Task: estimate the HSEsol result for triclinic C7H9NO2Se in P1 (+1.2% uniaxial strain along [001]).
Answer: calculated smallest direct gap 5.165 eV

Task: estimate the AM05 result for pyrochlore calcium pyrotantalate.
Answer: calculated band gap 2.4 eV

Task: estimate the HSE06+BSE result for orthorhombic SbNO2F6 in Cmmm.
Answer: binding energy of the lowest direct exciton 3.331 eV, energy of the lowest bright exciton 4.281 eV, reflectance at 589 nm 4.179 % and refractive index at 589 nm 1.514

Q: What does WC give for tetragonal Co-Cu-Al compound CoCuAl2 in I4/mmm?
A: The energy of formation is -0.4 eV per atom.

Task: estimate the optB88-vdW result for monoclinic iron vanadium sulfide (FeV2S6) in C2/m (+1% uniaxial strain along [010]).
Answer: density of states within about 0.2 eV of the Fermi level 0.417 states/eV per atom

Q: What does MS-PBEl give for hexagonal Fe6BSi2 in P-62m?
A: The net moment is 1.4 μB per atom.

Q: What does DFT-PBEsol give for monoclinic copper germanium telluride (Cu2GeTe3) in Cm (Imm2 order)?
A: The volume is 26 Å³ per atom.

Task: estimate the DFT-r2SCAN result for triclinic Sn4SiCGe4 in P1 (+1% biaxial strain in the (001) plane).
Answer: volume 24 Å³ per atom

Task: estimate the DFT-PBEsol result for triclinic rubidium palladium platinum oxide (Rb2PdPtO4) in P1 (remark: doubtful: it relaxed to a cell whose proportions differ from the given one's by over 8%).
Answer: density of states within about 0.4 eV of the Fermi level 0.649 states/eV per atom and energy relative to the Amm2 order -0.773 meV/atom

Q: What does rVV10 give for triclinic C26H10F2N4S2 in P-1 (remark: doubtful)?
A: The hole mass (harmonic mean over directions) is 1.931 m_e.

Task: estimate the DFT-HSE06 result for monoclinic tantalum tin oxide (Ta2SnO6) in C2/c.
Answer: calculated smallest direct gap 3.147 eV

Q: What does DFT-PBEsol give for orthorhombic Ni-Cu compound NiCu2 in Cmmm?
A: The energy of formation is 0.0 eV per atom.

Q: What does DFT-HSE06 give for rhombohedral niobium gallium carbide (Nb4GaC2) in R-3m?
A: The density of states within about 0.2 eV of the Fermi level is 0.342 states/eV per atom.

Task: estimate the DFT-PBEsol result for KSbF6 in Fm-3m (+1% uniaxial strain along [001]).
Answer: mean electronic relative permittivity 1.658, long-wavelength refractive index (mean over directions) 1.288 and birefringence (extraordinary less ordinary index) -0.002

Q: What does DFT-HSE06 give for tetragonal Ag-Pt-Au compound AgPtAu6 in I4/mmm?
A: The density of states within about 0.2 eV of the Fermi level is 0.234 states/eV per atom.

Task: estimate the DFT-PBEsol result for hexagonal iron palladium sulfide (FePdS2) in P-6m2.
Answer: elastic constant C12 86.27 GPa, elastic constant C13 68.04 GPa, elastic constant C33 337.0 GPa, elastic constant C44 31.36 GPa, largest spin moment on one atom 1.036 μB and Poisson's ratio (Hill average) 0.349

Task: estimate the HSE06+D3 result for trigonal zirconium tin sulfide (Zr2SnS6) in P-3m1 (-1.2% biaxial strain in the (0001) plane).
Answer: strain normal to the (0001) plane 0.558 %

Q: What does DFT (LDA) give for cubic cadmium lead telluride (Cd3PbTe4) in Pm-3m?
A: The volume is 28 Å³ per atom.

Task: estimate the DFT-HSE06 result for AgAl2S3I in Cm.
Answer: mean electron mass 0.26 electron masses

Task: estimate the DFT-r2SCAN result for TlAuSe in Cmcm.
Answer: energy of formation -0.3 eV per atom

Q: What does SevenNet-l3i5 (machine-learned potential) give for tetragonal V-Nb-Ru compound V3NbRu2 in P4/mmm?
A: The bulk modulus is 245 GPa.

Q: What does PET-OMAD-S (machine-learned potential) give for rhombohedral ordered Sn0.2Ge0.8 in R-3m?
A: The energy of formation is 0.1 eV per atom.

Task: estimate the MACE-MPA-0 (machine-learned potential) result for cubic cesium neptunium bromide (Cs2NpBr6) in Fm-3m (remark: not the ground state).
Answer: longitudinal speed of sound in a polycrystal 2.067 km/s, transverse speed of sound in a polycrystal 1.198 km/s and elastic Debye temperature 114.4 K

Q: What does DFT-HSE06 give for monoclinic mercury(II) cyanamide (HgCN2) in P21/c (-1.5% biaxial strain in the (001) plane, other dimensions held)?
A: The calculated smallest direct gap is 3.167 eV and the median energy of the optical transitions is 7.663 eV.